Simulation summary

r2SCAN+rVV10 predicts that SrGdCuSe3 (space group Pnma) has a crystal density of 6.16 g/cm^3, an E_compound − E_competing phases of -43 meV per atom and a crystal binding energy relative to isolated atoms of 4.86 eV per atom.

DFT-r2SCAN gives Fe7RhSe16 (space group R-3) a crystal density of 7.50 g/cm^3, an E_compound − E_competing phases of 58 meV per atom, a crystal binding energy relative to isolated atoms of 3.57 eV per atom and a total DOS at the Fermi energy of 0.19 per eV per atom.

r2SCAN+rVV10 predicts that InGaSeS (space group P-3m1) has a crystal density of 4.81 g/cm^3, an E_compound − E_competing phases of 41 meV per atom and a crystal binding energy relative to isolated atoms of 3.54 eV per atom.

r2SCAN+rVV10 gives Hg7Cd8AuTe8Se8 (space group P1) a crystal density of 6.90 g/cm^3, an E_compound − E_competing phases of 62 meV per atom, a crystal binding energy relative to isolated atoms of 2.29 eV per atom and a total DOS at the Fermi energy of 0.22 per eV per atom.

DFT-r2SCAN gives orthorhombic Ti2NbAl a crystal density of 5.34 g/cm^3, an E_compound − E_competing phases of -11 meV per atom, a crystal binding energy relative to isolated atoms of 5.14 eV per atom and a total DOS at the Fermi energy of 0.71 per eV per atom.

r2SCAN+D4 gives Sb4S3 (space group R-3m) a crystal density of 5.19 g/cm^3, an E_compound − E_competing phases of 79 meV per atom and a total DOS at the Fermi energy of 0.08 per eV per atom.

r2SCAN+rVV10 gives Y4AgSe3 (space group Cmmm) a crystal density of 5.99 g/cm^3, an E_compound − E_competing phases of 33 meV per atom, a crystal binding energy relative to isolated atoms of 5.17 eV per atom and a total DOS at the Fermi energy of 0.63 per eV per atom.

DFT-r2SCAN gives TaNb5C6 (space group C2/m) a crystal density of 8.84 g/cm^3, an E_compound − E_competing phases of 9 meV per atom, a crystal binding energy relative to isolated atoms of 7.78 eV per atom and a total DOS at the Fermi energy of 0.33 per eV per atom.

DFT-r2SCAN predicts that Ba7In3O2 (space group I4/mmm) has a crystal density of 5.11 g/cm^3, an E_compound − E_competing phases of 59 meV per atom, a crystal binding energy relative to isolated atoms of 3.47 eV per atom and a total DOS at the Fermi energy of 0.50 per eV per atom.

r2SCAN+D4 predicts that Zr(HPO3)2 (space group P-3m1) has a crystal density of 3.02 g/cm^3 and an E_compound − E_competing phases of -18 meV per atom.

DFT-r2SCAN predicts that SmCo9Si2 (space group I41/amd) has a crystal density of 8.25 g/cm^3, an E_compound − E_competing phases of 96 meV per atom and a total DOS at the Fermi energy of 0.70 per eV per atom.

DFT-r2SCAN gives SrMnN2 (space group P2_1/c) a crystal density of 4.91 g/cm^3, an E_compound − E_competing phases of 31 meV per atom and a crystal binding energy relative to isolated atoms of 4.46 eV per atom.

Experiment gives As2P2S7 (phase not stated) a density of 2.61 g/cm³. r2SCAN+rVV10 gives As2P2S7 (space group P21/c) a crystal density of 2.66 g/cm^3, an E_compound − E_competing phases of -7 meV per atom and a crystal binding energy relative to isolated atoms of 3.39 eV per atom.

DFT-HSE06 predicts that Mg4Al3Cr4SbS16 (space group P2/m) has a crystal density of 3.12 g/cm^3 and an E_compound − E_competing phases of 33 meV per atom.

r2SCAN+D4 predicts that SbTeSe4 (space group P2/m) has a crystal density of 5.76 g/cm^3, an E_compound − E_competing phases of 44 meV per atom and a total DOS at the Fermi energy of 0.40 per eV per atom.

PBE0 gives Mg3Al4Mo(HPO4)4(PO4)4·8H2O (space group P1) a crystal density of 2.45 g/cm^3 and an E_compound − E_competing phases of 37 meV per atom.

r2SCAN+rVV10 predicts that Ag2SiTeS2 (space group Imm2) has a crystal density of 5.02 g/cm^3, an E_compound − E_competing phases of 109 meV per atom and a crystal binding energy relative to isolated atoms of 3.61 eV per atom.

r2SCAN+rVV10 predicts that Ce4SnSb2 (space group I-42d) has a crystal density of 6.94 g/cm^3, an E_compound − E_competing phases of -2 meV per atom, a crystal binding energy relative to isolated atoms of 4.85 eV per atom and a total DOS at the Fermi energy of 0.66 per eV per atom.

DFT-r2SCAN predicts that Ba3Sm2WO9 (space group Immm) has a crystal density of 7.03 g/cm^3 and an E_compound − E_competing phases of 54 meV per atom.

r2SCANh gives Sn7WO16 (space group R-3) a crystal density of 8.06 g/cm^3 and an E_compound − E_competing phases of 148 meV per atom.

DFT-r2SCAN gives BaSc2(SeO3)4 (space group P-1) a crystal density of 4.05 g/cm^3, an E_compound − E_competing phases of -22 meV per atom and a crystal binding energy relative to isolated atoms of 4.83 eV per atom.

DFT-r2SCAN gives Ti2ReRu (space group Fm-3m) a crystal density of 10.82 g/cm^3, an E_compound − E_competing phases of 42 meV per atom, a crystal binding energy relative to isolated atoms of 6.42 eV per atom and a total DOS at the Fermi energy of 0.80 per eV per atom.

r2SCAN+rVV10 gives YTe (space group P63/mmc) a crystal density of 6.13 g/cm^3, an E_compound − E_competing phases of 19 meV per atom, a crystal binding energy relative to isolated atoms of 4.98 eV per atom and a total DOS at the Fermi energy of 0.63 per eV per atom.

In the lab, ZrTe3 (P21/m) shows a density of 6970 kg/m³. r2SCAN+rVV10 gives ZrTe3 (space group P21/m) a crystal density of 6.67 g/cm^3, a crystal binding energy relative to isolated atoms of 4.20 eV per atom and a total DOS at the Fermi energy of 0.297 per eV per atom.